| crystal | symmetry | case | theory | remark | formation energy [eV per atom] | experimental value |
|---|---|---|---|---|---|---|
| Ba3Fe2O5Se | P4/mmm, no. 123 | - | DFT (PBE) | doubtful: it includes the strain energy of another functional's geometry | -1.9 | - |
| ZrTi7Si8 | Pmmm, no. 47 | - | MACE-MPA-0 (machine-learned potential) | - | -0.5 | - |
| bismuth trifluoride | P63/mmc, no. 194 | - | PET-MAD-S 1.6+D3(BJ) (machine-learned potential) | - | -2.6 | BiF3 (phase not stated): formation enthalpy -216 kcal/mol (298 K) |
| Cs2Ni2Cl3I3 | Cm | spins ferromagnetic | DFT (PBE) | - | -1.0 | - |
| Sn2SiGeTe8 | Imm2, no. 44 | - | SCAN | doubtful: it includes the strain energy of another functional's geometry | 0.2 | - |
| Li2TaNbO6 | C2 | - | DFT (PBE) | doubtful: it includes the strain energy of another functional's geometry | -2.6 | - |
| HfZr2Fe | P4/mmm, no. 123 | - | DFT-LDA | - | -0.1 | - |
| Si2CO6 | C2 | - | SevenNet-l3i5 (machine-learned potential) | - | -2.1 | - |
| HfZr2SiO8 | Pmm2, no. 25 | - | DFT (PBE) | - | -2.9 | - |
| InGa6YN8 | P-42m, no. 111 | - | PET-MAD-S 1.6 (machine-learned potential) | - | -0.6 | - |
| W4GeSi7 | Amm2 | - | MACE-MPA-0 (machine-learned potential) | - | -0.3 | - |
| Pb3C2Ge | P3m1, no. 156 | - | PET-MAD-S 1.6 (machine-learned potential) | - | 1.1 | - |
| NbSeTe | P3m1, no. 156 | - | DFT-LDA | doubtful: it includes the strain energy of another functional's geometry | -0.6 | - |
| BeGeBi2 | P3m1, no. 156 | - | SCAN | doubtful: it includes the strain energy of another functional's geometry | 0.3 | - |
| YGaAl2O6 | Pm, no. 6 | - | DFT (PBEsol) | - | -2.8 | - |
| In2Bi | P6/mmm, no. 191 | - | PET-OMat-S (machine-learned potential) | - | 0.1 | - |
| BaAl2ZrO6 | Imm2, no. 44 | - | DFT (PBE) | doubtful: it includes the strain energy of another functional's geometry | -2.9 | - |
| TaVN2 | P-6m2 | P-6m2 order with 33% unlike pairs | SCAN | doubtful: it includes the strain energy of another functional's geometry | -1.0 | - |
| Li2MnCoP2 | P-4m2, no. 115 | - | PET-OMat-S (machine-learned potential) | - | -0.7 | - |
| Li2VNbO6 | R-3, no. 148 | - | r2SCAN meta-GGA | - | -2.6 | - |
| PtTiN2 | R-3m, no. 166 | - | SevenNet-l3i5 (machine-learned potential) | doubtful: it relaxed to a cell whose proportions differ from the given one's by over 8% | -0.2 | - |
| Ba2ScNbO6 | Pmm2, no. 25 | - | DFT (PBEsol) | - | -3.2 | - |
| Ho2Co3Zn12Si2 | R-3m, no. 166 | - | DFT (PBE) | - | -0.3 | - |
| TiCoGe2Si2 | R3m | - | DFT (PBE) | - | -0.3 | - |
| PdCo5GeSi5 | Pmm2 | - | MACE-MPA-0 (machine-learned potential) | - | -0.3 | - |
| NiRuAl5 | R3m, no. 160 | - | AM05 | doubtful: it includes the strain energy of another functional's geometry | -0.2 | - |
| GeZnO2 | P4/nmm, no. 129 | - | DFT-LDA | doubtful: it includes the strain energy of another functional's geometry | -1.2 | - |
| Cs2SrZnBr6 | I4/m | - | PBE+D3 | doubtful: it includes the strain energy of another functional's geometry | -1.9 | - |
| Ge2Y2Te5 | P-3m1, no. 164 | - | RPBE | doubtful: it includes the strain energy of another functional's geometry | -0.7 | - |
| Ge2Ga2Se5 | P-3m1 | - | rev-vdW-DF2 | - | -0.3 | - |
| BaCd2V2O8 | R-3, no. 148 | - | PBE+U | - | -2.3 | - |
| LiPtF6 | R-3 | - | rSCAN | doubtful: it includes the strain energy of another functional's geometry | -1.9 | - |